We ran r2SCAN+SOC on Sr5Mg in P-6m2 and found that its volume per atom is 51.6 Å³/atom.

When Na4HgSb2 in R-3m is calculated with PBEsol, the conduction-band effective mass is 0.17 m_e.